Calculated properties

Task: estimate the r2SCAN result for an isolated [100] nanowire with a diameter of 1.36 nm, made of TiSi2 in Cmcm (36 atoms per unit cell, composition Ti12Si24).
Answer: share of the bulk's bonds lost in the ideal cut (bonds of up to 3.1 Å) 17 % and share of undercoordinated atoms in the ideal cut 53 %